Calculated properties

Y$_{3}$Ni$_{4}$P$_{4}$ (space group Immm), (017) slab / RPBE (remark: on (017), next to Ni and Y) / RPBE dissociative adsorption energy of NH$_{3}$ (adjacent fragments) -1.61 eV
BaCe$_{2}$O$_{4}$ (space group Pnma), (001) slab / RPBE (remark: on (001), N next to Ba, H to O) / RPBE dissociative adsorption energy of NH$_{3}$ (adjacent fragments) -0.08 eV